{"formula": "ZrTi2Pt3Si3", "sg": "No. 156", "case": "+2% biaxial strain in the (0001) plane", "xc": "HSE06", "atomic volume [Å³/atom]": 17.8}
{"formula": "Zn2HgS3", "sg": "No. 1", "xc": "r2SCAN", "reciprocal of the direction-averaged inverse hole effective mass [m₀]": 0.588}
{"formula": "NpCuPO", "sg": "No. 129", "xc": "r2SCAN", "remark": "doubtful: it includes the strain energy of another functional's geometry", "E_f [eV atom⁻¹]": -1.73}
{"formula": "VMnPd6", "sg": "No. 123", "xc": "PBEsol", "remark": "without LO-TO splitting", "highest phonon wavenumber at q = 0 (without LO–TO splitting) [cm^-1]": 233}
{"formula": "Ca2PI", "sg": "No. 156", "xc": "LDA", "reciprocal of the direction-averaged inverse hole effective mass [m₀]": 1.070, "c11 [GPa]": 64.32, "c12 [GPa]": 21.98, "c13 [GPa]": 22.79, "c33 [GPa]": 77.86}
{"formula": "MnPd3Zn4", "sg": "No. 123", "xc": "MACE-MPA-0 (machine-learned potential)", "minimum optical phonon frequency ω_min at the Γ point (imaginary modes negative) [cm^-1]": 73.24}
{"formula": "SmRhP", "sg": "No. 109", "xc": "r2SCAN", "density of states within about 0.2 eV of the Fermi energy [states/eV per atom]": 1.273, "degree of spin polarisation around EF [%]": 57.14, "maximum spin magnetic moment on a single atom [Bohr magnetons]": 5.184}
{"formula": "CH8N4O4Se", "sg": "No. 2", "xc": "optB88-vdW", "remark": "doubtful: it includes the strain energy of another functional's geometry", "E_f [eV atom⁻¹]": -0.41}